DFT results

Ru(cod)(CO)<sub>3</sub>/purge/CH<sub>3</sub>CH<sub>2</sub>I/purge/H<sub>2</sub>/purge cycle for thermal ALD of Ru on Ru(0001), doses: 10 Pa for 2 s then 100 Pa for 10 s then 100 Pa for 10 s, with 5 s purges, cod: 1,5-cyclooctadiene / a mean-field microkinetic model on optB88-vdW//rev-vdW-DF2 (worse than guessing on published processes) (remark: this model missed its lab check; the model has no sink for the precursor's carbon, so any that stays limits growth; self-limited growth, with solid C favoured) / net Ru gain per ALD cycle at a substrate temperature of 400 °C 0.33 atoms/nm²